Calculated properties

We ran one-shot HSE06 on r²SCAN+rVV10 orbitals and geometries on an unsupported (100) nanosheet of 4 cation layers taken from cubic rock-salt MgO (Fm-3m) (adsorbate-free) (remark: not checked against measurements) and found that its surface energy σ (mean of both faces) is 0.98 J m⁻² and its energy relative to the bulk rock salt (Fm-3m) phase is 268.0 meV per cation.
When the reaction CH3N(CH3)CH2CN(CH2)CH3* → CH3N(CH3)CH2CN(CH)CH3* + H* on Al/Co-terminated CoAl(110) is calculated with rev-vdW-DF2 (remark: not checked against measurements), the ΔrE for separately adsorbed species is -0.44 eV.
When InMe3 adsorbed on fluorinated rutile TiO2(110), with 5.2 terminal F and 5.2 bridging F per nm² (molecular adsorbate, areal density 0.87 nm⁻²) is calculated with r²SCAN+rVV10 (remark: partly dissociated, with a bond stretched by over 18%; the gap nearly closes, so it's sensitive to the cell and method; the surface is metastable, as it has a lower form; at best metastable, as a reacted form is lower in r2SCAN+rVV10), the E_def(surface) is 0.99 eV, the adsorbate strain energy (distortion/interaction analysis) is 1.87 eV, the ΔE_int of the deformed adsorbate and slab is -4.30 eV and the nonlocal dispersion component of E_ads is -0.36 eV.
When carbon substituted for silicon at the (103)[010] symmetrical tilt grain boundary in C11b-structured WSi2 (on a Si site at a distance of 1.2 Å from the grain boundary plane, 1 solute atom per 1.00 nm² of boundary) is calculated with r²SCAN (remark: not checked against measurements; the solute relaxes over 1 Å off that site), the segregation energy relative to a substitutional site in bulk WSi2 (negative = favorable segregation) is -0.49 eV.
We ran PBEsol ΔSCF on r²SCAN geometries on O on S's site next to a vacancy of Mo in 2H-MoS2 (space group P63/mmc) (2H polytype, at the measured lattice, charge -2, atom: Mo with 1 O at 1.91 Å and 5 S at 2.35 to 2.45 Å, 1.9 Å from the defect) (remark: such values missed their lab check, which had only other elements) and found that its ΔBE(Mo 3d) vs. defect-free bulk is -0.48 eV.
When the etch step *MoCl2 + *Cl → MoCl3(g) (the Mo is an adatom, and takes Cl from the terrace) on Mo(110) with 3.6 Cl/nm² on the terrace (surface unit cell of 1.12 nm²) is calculated with r²SCAN+rVV10 (remark: other bonds change too), the Bader charge of the reacting Cl at the TS is -0.67 e.
We ran CCSD(T)//ωB97X-D3(BJ) on dissociative attachment (e + MnBr → Mn + Br⁻, gas phase) (remark: not checked against measurements) and found that its thermochemical threshold at 0 K is -0.39 eV.
We ran RPBE on rescaled r²SCAN geometries on decohesion between adjacent (100) planes in rhodium aluminide (space group Pm-3m, cubic) (split across an interplanar gap of 1.49 Å, exposing aluminum on one face and rhodium on the opposite face) (remark: not checked against measurements; may be of another magnetic state) and found that its work of cleavage into two relaxed (1×1) surfaces is 5.10 J m⁻², its unrelaxed work of separation (both surfaces combined) is 5.45 J m⁻² and its critical stress σc for rigid cleavage, estimated at the r²SCAN peak-stress opening is 29.1 GPa.
We ran r²SCAN+rVV10 on the tetragonal (P42/nmc) phase of ZrO2 doped with Y on 6.25% of cation sites, with 1.56% of the O sites vacant for charge compensation (in-plane cell vectors of the polar phase's (111) plane scaled by -1% biaxial strain, own orientation of lowest energy, one special quasi-random Zr30Y2O63 cell) and found that its mean qB(Y) is 2.26 e, its mean qB(Zr) is 2.69 e and its mean qB(O) is -1.35 e.
We ran ωB97M-V//ωB97X-D3(BJ) on the gas-phase ion-pair formation e⁻ + Zn(CH2tBu)Cl → Zn(CH2tBu)⁺ + Cl⁻ + e⁻ (remark: not checked against measurements) and found that its thermochemical threshold at 0 K is 7.85 eV.
We ran ωB97X-D3(BJ) on the reactant complex of the gas-phase protolysis ScCp3 + HCOOH → Sc(HCOO)Cp2 + CpH (calculated as a singlet) and found that its interatomic distance R(Sc-C) for the bond cleaved during the reaction is 2.43 Å, its Mayer bond order of the Sc–C bond broken in the reaction is 0.76, its interatomic distance R(H-O) for the bond cleaved during the reaction is 1.02 Å, its Mayer bond order of the H–O bond broken in the reaction is 0.80, its Sc–O distance (bond formed in the reaction) is 2.17 Å and its Mayer bond index of the Sc-O bond that the reaction creates is 0.31.
When H2O adsorbed on a full inhibitor layer of hexamethyldisilazane (bound by SiMe3(NHSiMe3) → Si2C6H18N* + ½ H2; 1.9 per nm²) on clean Ru(0001) (1.57 nm² surface unit cell) is calculated with r²SCAN+rVV10, the μ_cell(after adsorption) − μ_cell(before adsorption), positive for the positive end outward is 0.22 e Å, the adsorbate-induced work function shift is -0.24 eV, the adsorption-energy ZPE correction is 0.11 eV and the harmonic ΔS of adsorption at 250 °C and 1 bar is -159 J/(mol K).
We ran HSE06 on r²SCAN geometries on a Ga atom (bonded to 4 O; 3.99 Å from the defect) at an O vacancy (charge +2; the missing O was bonded to 1 Ga and 3 Zn; nearest metals Ga at 2.1 Å, Zn at 2.4 Å, Zn at 2.4 Å, Zn at 2.6 Å and Zn at 2.9 Å) in amorphous 1:3:6 indium-gallium-zinc oxide (remark: such values missed their lab check; a learned potential made the glass; includes a lasting rearrangement of the glass) and found that its quadrupole interaction constant C_Q of the ⁷¹Ga nucleus is 23.0 MHz.
We ran r²SCAN on a Ga atom (bonded to 4 O at 1.80 to 1.90 Å) in amorphous 1:2:1 indium-gallium-zinc oxide (defect-free, melt-quenched sample 4) (remark: such values missed their lab check; a learned potential made the glass; the sign means little, as η is near 1) and found that its quadrupole interaction constant C_Q of the ⁷¹Ga nucleus is -18.4 MHz and its quadrupolar asymmetry is 1.
When an ordered monolayer of the aminosilane C22H49NSi (O-H* + R-SiMe2(NMe2) → O-SiMe2R* + HNMe2, R = octadecyl) on α-quartz SiO2(0001) with 9.7 geminal silanols per nm² (3.25 molecules per nm², 2 per cell) is calculated with optB88-vdW on rev-vdW-DF2 geometries (remark: not checked against measurements), the reaction energy per molecule relative to the uncoated surface and gas-phase molecules (negative = favorable) is -2.09 eV.
When an O atom (neighbours Ga at 1.83 Å (which has 4 O), Ga at 1.90 Å (3 O), Zn at 1.99 Å (4 O); 3.01 Å from the defect) at an O vacancy (charge 0; the missing O was bonded to 2 Ga and 1 Zn; nearest metals Ga at 1.6 Å, Ga at 1.8 Å, Zn at 2.5 Å, Ga at 3.0 Å and Ga at 3.3 Å) in amorphous Ga-Zn-O with Ga:Zn = 5:1 is calculated with LAK on r²SCAN geometries (remark: such values missed their lab check; a learned potential made the glass), the ¹⁷O quadrupole coupling constant (C_Q) is 4.75 MHz and the quadrupolar asymmetry is 0.81.
When gaseous NbO2(OH)⁺ (doublet, cation of: hydroxodioxoniobium) is calculated with ωB97X-D3(BJ), the stockholder (Hirshfeld) charge on Nb is 1.38 e, the Hirshfeld charge of the least positive terminal O on the central Nb is -0.24 e, the maximum Hirshfeld charge among terminal O ligands on the Nb center is -0.11 e, the OH group charge (Hirshfeld) is -0.04 e, the Hirshfeld spin population on the Nb atom is -0.07 and the minimum Hirshfeld Nα − Nβ for one terminal O on the central Nb is 0.16.
We ran a collision-limit estimate on ωB97M(2)//PBE0-D3(BJ) on the gas-phase reaction SbCl2(OH) → SbCl2 + OH (remark: not checked against measurements) and found that its upper bound on log10(k∞/s⁻¹) at 200 °C is -22.1, its upper bound on log10(k∞/s⁻¹) at 300 °C is -15.2 and its upper bound on log10(k∞/s⁻¹) at 400 °C is -10.3.
We ran scalar-relativistic r²SCAN on an isolated pair of neutral As and Ag atoms (lowest electronic state found) and found that its HOMO energy at 0.3 Å is -6.11 eV, its HOMO energy at 0.4 Å is -3.81 eV, its HOMO energy at 0.45 Å is -6.36 eV, its HOMO energy at 0.5 Å is -6.75 eV, its HOMO energy at 0.6 Å is -6.03 eV and its HOMO energy at 0.7 Å is -6.37 eV.
When Hf(NEt2)4 adsorbed on Si(100)-(2×1), with one OH and one H on each dimer, and every OH on the same side of the row (coverage 0.42 per nm², reacted: HfC16H41N4 (with H from the surface, on O)) is calculated with rev-vdW-DF2//r²SCAN+rVV10 (remark: not checked against measurements; other products may be lower), the energy of reactive adsorption from the gas phase, negative for exothermic adsorption is -1.81 eV.
When a vacancy of Sn next to interstitial H in rutile SnO2 (space group P42/mnm) (charge -3, atom: Sn with 6 O at 1.95 to 2.16 Å, 3.1 Å from the defect) is calculated with PBEsol ΔSCF on r²SCAN geometries (remark: such values missed their lab check, which had only other elements), the ΔBE(Sn 3d) vs. defect-free bulk is -1.54 eV.
When the reaction NH3 + GeH2(GeH3)2 → H2 + GeH(NH2)(GeH3)2 in aqueous solution (in pure water, 1 M undissociated molecules, continuum solvation only) is calculated with ωB97M-V/SMD//B3LYP-D4 (remark: checked against only a few measurements), the Gibbs free energy of reaction at 25 °C is 34.4 kJ mol⁻¹ and the reaction electronic energy is 38.1 kJ mol⁻¹.
When YPdAl (space group Pnma) (r2SCAN structure, axes b < a < c) is calculated with PBEsol + Boltzmann transport with a constant mean free path (remark: not checked against measurements), the three-axis average of the transverse orbital MR at a field-mean free path product of 100 T nm is 2.2 %, the three-axis average of the transverse orbital MR at a field-mean free path product of 1000 T nm is 45 %, the orbital LMR at B × MFP = 100 T nm (mean of three axes) is 0.80 % and the orbital LMR at B × MFP = 1000 T nm (mean of three axes) is 14 %.
When tetragonal (P42/nmc) HfO2 with Al on 6.25% of the cation sites and compensating vacancies on 1.56% of the O sites (clamped to the polar phase's (111) plane at +2% biaxial strain, in its own lowest orientation, one quasi-random Hf30Al2O63 cell) is calculated with LDA (remark: not checked against measurements; the tetragonal cell is distorted, and is tetragonal only on average), the mean electronic dielectric constant is 5.01.
We ran RPBE + Boltzmann transport on Pt2Si (space group I4/mmm) (remark: the same calculation in r2SCAN missed its lab check) and found that its electron-phonon resistivity at 373 K along [100] is 6.76 μΩ·cm, its electrical resistivity due to phonon scattering at 373 K, current along c is 4.83 μΩ·cm and its directionally averaged electron-phonon resistivity at 373 K is 5.97 μΩ·cm.
When Mo2CoB2 (space group Immm) is calculated with LAK (remark: not checked against measurements), the total Fermi surface area, summed over both spins is 29.8 Å⁻², the Fermi velocity averaged over the Fermi surface is 3.88 ×10⁵ m/s and the g(EF), electronic density of states per atom at the Fermi level is 0.546 states/(eV atom).
We ran r²SCAN-D4//ωB97X-D3(BJ) on the gas-phase dissociative ionization e⁻ + CoMe(CO) → Co(CO) + CH3⁺ + 2 e⁻ (remark: not checked against measurements) and found that its thermochemical threshold at 0 K is 12.77 eV.
We ran r²SCAN on an In atom (with a share of the trapped electrons; neighbours O at 2.10, 2.13 and 2.25 Å; nearest metal In at 3.03 Å; 3.24 Å from the defect) at an O vacancy holding one H (charge -1; as H on metal; the missing O was bonded to 2 Ga and 2 Zn; nearest metals Ga at 1.8 Å, Zn at 2.5 Å, Ga at 2.9 Å, In at 3.3 Å and Zn at 3.5 Å) in amorphous InGaZnO4 of low density (5.24 g/cm³) (remark: not checked against measurements; a learned potential made the glass; it may ionize in a larger cell; metals trap two of the electrons, and in HSE06 such forms are almost never as stable as charge +1; includes a lasting rearrangement of the glass; without the cell's charged background, about 0.2 eV higher per unit of positive charge; with the core hole its sign may differ) and found that its initial-state ΔBE(In 1s) vs. the In mean in the defect-free film is -0.30 eV and its In 1s binding energy shift without final-state effects, relative to the same atom in the absence of the defect is -0.09 eV.
We ran r²SCAN+rVV10 on the band of the rock of NH2 bonded to Hf and Si (mixed with the twist of NH2 bonded to Hf and Si; one mode per cell) at the reacting site after the step N-H* + Hf(OMe)4 → N-Hf(OMe)3* + MeOH on β-Si3N4(0001) with 6.0 NH2 and 6.0 NH per nm² (1.5 nm² cell) (remark: not checked against measurements; the product may have lower forms; less sure, as it couples to atoms that were held) and found that its IR intensity per cell with the field normal to the surface is 2.7 km/mol.
When an In atom (bonded to 5 O; to 6 O without the defect; 2.17 Å from the defect) at an O vacancy (charge +2; the missing O was bonded to 3 In; nearest metals In at 2.2 Å, In at 2.2 Å, In at 2.8 Å, In at 3.3 Å and In at 3.6 Å) in amorphous In-Zn-O with In:Zn = 2:1 is calculated with LAK on r²SCAN geometries (remark: such values missed their lab check, which had only other elements; a learned potential made the glass; includes a lasting rearrangement of the glass), the ¹¹⁵In quadrupolar coupling constant C_Q is 176 MHz.
We ran ωB97M-V/C-PCM//B3LYP-D4 on H2F3⁻-mediated Si–Ge bond scission in the SiGe model cluster Si(GeH3)(OH)2-GeH3 in water (extra explicit waters: 3, etchant: 1 M, mechanism: associative) (remark: this method missed its lab check; ωB97M-V's barriers for Ge and SiGe are far above those from measured etch rates) and found that its activation free energy at 25 °C (largest rise from the reactants or any earlier minimum) is 47.8 kJ mol⁻¹ and its log₁₀(k_TST/s⁻¹) per bond (25 °C, [etchant] = 1 M) is 4.4.
When Si–Ge oxidation by HO2⁻(aq) in SiGe modeled as the SiH(OH)2-GeH3 cluster (stepwise oxidative pathway, 1 M etchant, 3 added explicit waters) is calculated with ωB97M-V/SMD//B3LYP-D4 (remark: this method missed its lab check; the change with temperature is unreliable; ωB97M-V's barriers for Ge and SiGe are far above those from measured etch rates), the activation free energy at 80 °C (largest rise from the reactants or any earlier minimum) is 30.5 kJ mol⁻¹ and the log₁₀(k_TST/s⁻¹) per bond (80 °C, [etchant] = 1 M) is 8.4.